In the lab, Cu2O (Pn-3m) shows an electron affinity of 3.1 eV (approximate value).
Q: What does DFT-PBE give for the (111) facet of cuprite (cuprous oxide) (10.0 Å thick film)?
A: The electron affinity (EA) is 4.36 eV.

Task: estimate the DFT-PBEsol result for In substituting for Zn (site 1 of 4) in MgZn2O3 in Cm (25% In).
Answer: a-axis length 12.14 angstrom, cell parameter along the b axis 3.313 angstrom, lattice parameter c 7.795 angstrom, average distance from the dopant site to its 4 nearest neighbors 2.141 angstrom and relative variation of the volume per atom 7.057 %

Q: What does PBE+D3(BJ) give for an ultrathin sheet of LiPO2H2 in C2/m (2-layer slab)?
A: The electron affinity (EA) is 0.92 eV.

Q: What does r²SCAN+D3(BJ) give for HfTaNbC3 in Imm2?
A: The E_form is -0.89 eV/atom.

Task: estimate the DFT-PBE result for Zn3Ga2GeO8 in Cm.
Answer: E_form -1.56 eV/atom

Q: What does DFT-r2SCAN give for Th3Sc in Pm-3m?
A: The volume per atom is 30.7 Å^3/atom.

Task: estimate the DFT-r2SCAN result for Cd3Hg2S3Se2 in R3m.
Answer: volume per atom 27.0 Å^3/atom

Task: estimate the TPSS result for the (100) facet of thorium oxysulfide in P4/nmm (9.8 Å thick film) (remark: doubtful: it includes the strain energy of another functional's geometry).
Answer: surface formation energy 1.14 J/m2

Q: What does DFT-PBE give for the (110) facet of tetrataenite (NiFe) (5.3 Å thick film)?
A: The net magnetization is 1.73 μB per atom.

Task: estimate the WC result for the (010) facet of ordered Sn0.5Si0.5O2 in Cmmm (12.9 Å thick film).
Answer: electron affinity (EA) 6.22 eV

Task: estimate the DFT-PBE result for tetragonal lanthanum dicarbide.
Answer: D(E) averaged from about 0.2 eV below to about 0.2 eV above E_F 0.334 states/eV per atom and avg. Fermi velocity v_F 7.352 10⁵ m/s

Task: estimate the DFT-PBEsol result for the (110) facet of B2 cobalt aluminide (16.2 Å thick film).
Answer: electron work function 4.88 eV

Task: estimate the PBE0 result for Nb at the Ti position in sodium lanthanum titanate in I-42m (doped with 12.5% niobium) (remark: doubtful).
Answer: total magnetic moment per cell 0.002 μ_B and maximum local spin moment 0.000 μ_B

Task: estimate the DFT (LDA) result for an ultrathin sheet of boron nitride in P-6m2 (4-layer slab) (remark: doubtful).
Answer: E_vac − E_VBM 6.17 eV

Q: What does DFT-PBE give for a neutral Te interstitial in PtNiTe2 in R3m (28-atom cell, from the pure elements) (remark: doubtful: it includes the strain energy of another functional's geometry)?
A: The E_form is 2.23 eV.

Q: What does MACE-MPA-0 (machine-learned potential) give for a neutral As-on-B antisite defect in In2BP2As in I-4m2 (30-atom supercell, elemental reference states)?
A: The E_form is -1.08 eV.

Q: What does DFT-PBEsol give for the (010) surface of In3PAsSb in Imm2 (4.4 Å film)?
A: The calculated E_g^dir is 0.966 eV.

When AlN (wurtzite, P63mc) is measured, the electron affinity is 1.9 eV (298 K).
Task: estimate the PBE+D3(BJ) result for the (110) facet of aluminum nitride in Fm-3m (7.2 Å thick film).
Answer: electron affinity (EA) 3.71 eV

Task: estimate the WC result for SrCaTiMnO6 in Pmmm (remark: doubtful: it includes the strain energy of another functional's geometry).
Answer: energy relative to the composition-weighted average of Sr2TiMnO6 and Ca2TiMnO6 in their P4/mmm forms 1.692 meV per atom

Q: What does SevenNet-0 (machine-learned potential) give for a neutral interstitial Cu atom in In2GaSb3 in P3m1 (24-atom supercell, elemental reference states)?
A: The E_form is 0.90 eV.

Q: What does DFT-PBEsol give for PtNiSi2 in Pmn2_1?
A: The D(E) averaged from about 0.2 eV below to about 0.2 eV above E_F is 0.272 states/eV per atom.

Task: estimate the DFT-PBEsol result for the (001) facet of CoNiAl2 in P2_1 (13.7 Å thick film).
Answer: D(E) averaged from about 0.2 eV below to about 0.2 eV above E_F 0.705 states/eV per atom

Task: estimate the MACE-MPA-0 (machine-learned potential) result for FeAg3 in Pm-3m (remark: not the ground state).
Answer: K_0 95 GPa

Q: What does DFT-r2SCAN give for ordered Si1.5Sn0.5C in Cm?
A: The volume per atom is 16.0 Å^3/atom.

Q: What does DFT-r2SCAN give for Te at the Sb position in KCdSb in P4/nmm (substituted fraction x = 1/8) (remark: doubtful)?
A: The energy of substitution is -0.55 eV.

Task: estimate the DFT-PBE result for LaYAl4 in F-43m.
Answer: a-axis length 8.022 angstrom

Task: estimate the PBE+D3(BJ) result for ordered Sb2S1.5Se1.5 in P2/m.
Answer: a-axis length 6.809 angstrom, cell parameter along the b axis 3.945 angstrom, lattice parameter c 9.563 angstrom, mass density 5.302 g cm⁻³, nearest-neighbor distance averaged over all atoms 2.726 angstrom and lattice angle β of the conventional cell 90.91 °

When Cs2PtCl6 (Fm-3m) is measured, a = 10.19 Å (cubic, powder X-ray diffraction).
Q: What does DFT-PBEsol give for vacancy-ordered double perovskite Cs2PtCl6 in Fm-3m?
A: The a-axis length is 10.21 angstrom.

Task: estimate the WC result for BeFeCo2 in Fm-3m (remark: doubtful: it includes the strain energy of another functional's geometry).
Answer: energy relative to the composition-weighted average of BeCo and FeCo in their Pm-3m forms 0.133 meV per atom

Q: What does DFT-PBE give for C at the N position (next to 6 Hf) in ordered Hf0.75Ti0.25N in R-3m (doped with 6.25% carbon)?
A: The a-axis length is 3.181 angstrom, the lattice parameter c is 30.90 angstrom, the average distance from the dopant site to its 6 nearest neighbors is 2.255 angstrom and the relative variation of the volume per atom is 0.488 %.

Q: What does SevenNet-l3i5+D3(BJ) (machine-learned potential) give for an ultrathin sheet of ordered In0.5Ga0.5Se in P6_3mc (3-layer slab)?
A: The cleaving energy is 0.30 J/m2.

Task: estimate the rSCAN result for an ultrathin sheet of HfTiN2Cl2 in P2_1/m (2-layer slab).
Answer: electron affinity (EA) 5.23 eV